Computed values

When a Sn_Al center (site 1 of 5) in ordered W0.5Mo0.5Al5 [P312, #149] (1 of 30 replaced) is calculated with r2SCAN, the lattice constant a is 4.897 Å, the unit-cell edge length c is 8.855 Å, the ⟨dNN⟩ (dopant site, 12-fold coordination) is 2.847 Å and the relative change in volume per atom is 1.595 %. We ran r2SCAN on Ag2TlAlS4 [I-4, #82] and found that its lattice constant a is 5.830 Å and its unit-cell edge length c is 10.98 Å. We ran r2SCAN on N substituting for C (next to 3 Si) in SnSi6C7 [R3] (7.14% N) and found that its lattice constant a is 8.290 Å, its unit-cell edge length c is 7.705 Å, its ⟨dNN⟩ (dopant site, 3-fold coordination) is 1.868 Å and its relative change in volume per atom is -0.848 %. When SmOF [R-3m] is calculated with PBEsol, the lattice constant a is 3.872 Å, the unit-cell edge length c is 19.24 Å, the density ρ is 7.393 g/cc, the average nearest-neighbour interatomic distance is 2.337 Å and the minimum interatomic distance is 2.275 Å. Experiment gives SmOF (R-3m) a = 3.907, c = 19.451 Å (rhombohedral). Experiment gives SmOF (phase not stated) a density of 7.17 g/cm³. We ran r2SCAN on a Sc_Ga center in D03 Fe3Ga (12.5% Sc doping) and found that its lattice constant a is 5.830 Å, its ⟨dNN⟩ (dopant site, 8-fold coordination) is 2.562 Å and its relative change in volume per atom is 1.811 %. We ran r2SCAN on NbMoAlC [P6_3mc, #186] and found that its lattice constant a is 3.067 Å and its unit-cell edge length c is 13.63 Å. When Mg6Sn5Bi [Immm, #71] is calculated with r2SCAN, the lattice constant a is 4.598 Å, the b-axis length is 8.507 Å, the unit-cell edge length c is 14.75 Å, the density ρ is 5.459 g/cc, the average nearest-neighbour interatomic distance is 3.129 Å and the minimum interatomic distance is 3.114 Å. When AlBN2 [R3m, #160] is calculated with HSE06, the lattice constant a is 2.841 Å and the unit-cell edge length c is 13.95 Å. When Li substituting for Mg (8-fold site) in Mg4Au5Cu [P4/mmm] (1 in 16) is calculated with r2SCAN, the lattice constant a is 3.271 Å, the unit-cell edge length c is 15.63 Å, the ⟨dNN⟩ (dopant site, 8-fold coordination) is 2.772 Å and the relative change in volume per atom is -0.675 %. We ran r2SCAN+rVV10 on Mo4SSe5Te2 [P1] and found that its lattice constant a is 3.345 Å, its b-axis length is 5.793 Å and its unit-cell edge length c is 13.71 Å. We ran PBEsol on MgCo3Al2 [P4/mmm] and found that its lattice constant a is 2.856 Å, its unit-cell edge length c is 8.738 Å, its density ρ is 5.941 g/cc, its average nearest-neighbour interatomic distance is 2.452 Å and its minimum interatomic distance is 2.412 Å. When Bi substituting for Zr in BaZrO3 [I4/mcm] (1 in 8) is calculated with r2SCAN, the lattice constant a is 5.964 Å, the unit-cell edge length c is 8.477 Å, the ⟨dNN⟩ (dopant site, 6-fold coordination) is 2.200 Å and the relative change in volume per atom is 1.390 %. When Li2CrF6 [P4_2/mnm, #136] is calculated with r2SCAN, the lattice constant a is 4.560 Å and the unit-cell edge length c is 8.817 Å. When Cd5HgSe6 [Cm, #8] is calculated with r2SCAN, the lattice constant a is 16.05 Å, the b-axis length is 4.347 Å and the unit-cell edge length c is 10.34 Å. When an In_Mg center in MgSnPAs [I2_12_12_1, #24] (1 of 10 replaced) is calculated with r2SCAN, the lattice constant a is 5.970 Å, the b-axis length is 6.032 Å, the unit-cell edge length c is 11.81 Å, the ⟨dNN⟩ (dopant site, 4-fold coordination) is 2.623 Å and the relative change in volume per atom is 1.105 %. When BaNi2Ge [R-3m, #166] is calculated with r2SCAN, the lattice constant a is 4.129 Å and the unit-cell edge length c is 16.63 Å.